Simulation summary

Within DFT (r2SCAN), YLu3O8 (Cm) is found to have a mean interatomic distance between yttrium and its 7 nearest neighbouring atoms of 2.311 Å and a mean interatomic distance between lutetium and its 7 nearest neighbouring atoms of 2.282 Å. V3Pd2 (I4/mmm) was studied in DFT (PBEsol), where its average DOS within approximately ±0.2 eV of the Fermi level equals 0.880 states/eV per atom, its Hill shear modulus equals 60.64 GPa, its Hill Young's modulus EH equals 165.3 GPa, its C11 equals 259.6 GPa, its C12 equals 173.1 GPa and its C13 equals 173.4 GPa. ZrSiTe (P4/nmm) was studied in r2SCAN+D3(BJ), where its calculated bandgap energy equals 0.00 eV. Sr2IrPtCN (F222) was studied in DFT-LDA (remark: doubtful: the cell and its end members may not have kept one structure), where its enthalpy of mixing ΔH_mix from the Pmmm end members Sr2IrPtN2 and Sr2IrPtC2 equals -47.66 meV/atom. Within DFT (PBEsol), NaSr2LaSe4 (P2/m) is found to have a S-wave velocity of the polycrystalline material of 2.372 km s⁻¹ and a Debye temperature ΘD from the average sound velocity of 256.6 K. Within DFT (r2SCAN), Al2In2SnO8 (C2/m) is found to have a highest Gamma-point phonon wavenumber of the calculated cell of 850.4 cm-1 and an enthalpy of mixing ΔH_mix from the C2/m end members In4SnO8 and Al4SnO8 of -34.60 meV/atom. TaAlCu4 (F-43m) was studied in DFT (r2SCAN), where its D_calc equals 9.784 g/cm³, its mean NN distance equals 2.538 Å, its lattice parameter a equals 6.795 Å and its average distance from the Al site to its 16 nearest neighbors equals 2.849 Å. Ca2SF2 (P-3m1) was studied in evGW0@r2SCAN, where its calculated bandgap energy equals 5.94 eV.